Simulation summary

crystal  symmetry  system  method  remark  result
monoclinic hafnium oxide  P21/c, #14  Nb-for-Hf substitution adjacent to a missing O atom, charge -2, spin 1/2, on the O site with 4 Hf at a mean 2.20 Å, about C1 symmetry, nucleus: O with 2 Hf at 2.01 to 2.02 Å and 1 Nb at 2.08 Å, 2.08 Å from the atom with the most spin  hybrid DFT (HSE06)  -  a_iso(¹⁷O) -2.18 MHz; anisotropic ¹⁷O hyperfine coupling constant b (A∥ = a + 2b) -5.51 MHz; site spin magnetisation (Voronoi-cell integration) 0.045 electrons; net p-electron spin within the atom's projector augmented-wave sphere 0.015 electrons
α-alumina  R-3c, #167  C-for-O substitution adjacent to a Hf-for-Al substitution, charge 0, spin 1/2, about C1 symmetry, nucleus: O with 4 Al at 1.85 to 2.01 Å, 2.67 Å from the atom with the most spin  hybrid DFT (HSE06)  -  a_iso(¹⁷O) -12.8 MHz; anisotropic ¹⁷O hyperfine coupling constant b (A∥ = a + 2b) -5.03 MHz; electric quadrupole interaction constant eQV_zz/h of O-17 2.85 MHz; asymmetry parameter η 0.43; site spin magnetisation (Voronoi-cell integration) 0.030 electrons; PAW-sphere s spin population of the atom 0.002 electrons
monoclinic zirconia  P21/c, #14  Ga-for-Zr substitution adjacent to a Nb-for-Zr substitution, charge +1, spin 1/2, about C1 symmetry, nucleus: O with 1 Ga at 2.15 Å and 2 Zr at 2.27 to 2.31 Å, with the most spin  DD-PBE0 on HSE06 geometries  a lower, rearranged state exists  a_iso(¹⁷O) -45.2 MHz; anisotropic ¹⁷O hyperfine coupling constant b (A∥ = a + 2b) -127 MHz; electric quadrupole interaction constant eQV_zz/h of O-17 -14.2 MHz; site spin magnetisation (Voronoi-cell integration) 0.872 electrons